1. (0001)-oriented Pd6La2B surface in P-3m1, 15.9 Å thick layer: PBEsol WF 3.9 eV
2. (100)-oriented BiSnAu2 surface in Pmmn, 8.8 Å thick layer: vdW-DF3-opt1 WF 4.5 eV
3. (001)-oriented Pd2MgAs surface in Pnma, 8.4 Å thick layer: PBEsol WF 4.5 eV
4. CoCu2Al2 in I4mm, (110) surface, 4.2 Å film: HISS WF 4.6 eV
5. AuRa2O3, thin film exposing the (001) face, slab thickness of about 13 Å, indexed in the ordered cell, Ra atoms nearest the surface replaced with Ca: TM WF 2.8 eV
6. (001)-oriented Cu2ScSi surface in Cmcm, 12.6 Å thick layer: PBEsol WF 4.1 eV
7. Sc2Zr3N4 in P-3m1, (10-10) surface, 5.6 Å film: HSE06 WF 3.5 eV
8. Sc3AsSe2 in C2/m, (010) surface, 11.5 Å film: PBEsol WF 3.6 eV
9. rutile VO2 in P42/mnm, (101) surface, 9.5 Å film: PBEsol WF 4.9 eV; vs measured: VO2 (P21/c): work function = 4.81 eV
10. Hf2Pd3In in P-3m1, (10-10) surface, 8.0 Å film: r²SCAN WF 4.1 eV
11. (110)-oriented PdRhSc2 surface in P4/mmm, 9.0 Å thick layer: PBEsol WF 3.9 eV
12. Ni6In2SnSb in P-6m2, (11-20) surface, 8.3 Å film: HSE06 WF 4.6 eV